- orthorhombic BaSm2ZnO5 (space group Pnma): r²SCAN mean electron mass 1.20 m_e
- monoclinic Cu(O2)(SeO3) (space group P2_1/c): r²SCAN mean electron mass 5.60 m_e
- Rb8I3BrCl4 (space group R-3m): r2SCAN+rVV10 mean electron mass 0.40 m_e
- monoclinic Ba6Te5S (space group C2/m): r2SCAN+rVV10 mean electron mass 0.40 m_e
- monoclinic ZnBeSe2 (space group Cm): r²SCAN mean electron mass 0.22 m_e
- monoclinic Pm2ScRhO6 (space group P2_1/c): r²SCAN mean electron mass 1.20 m_e
- triclinic AgCd2TeO6 (space group P1): r²SCAN mean electron mass 7.10 m_e
- orthorhombic Cs3PO4 (space group Pnma): r²SCAN mean electron mass 0.61 m_e
- hexagonal K3Mo2Cl9 (space group P6_3/m): r2SCAN+U+rVV10 mean electron mass 2.80 m_e
- trigonal NaBaTbCl6 (space group P-31c): r2SCAN+rVV10 mean electron mass 3.10 m_e
- trigonal TiTaMoO6 (space group P-31c): r2SCAN+U mean electron mass 1.80 m_e
- tetragonal RbLaCr2O8 (space group P4/nnc): r²SCAN mean electron mass 2.20 m_e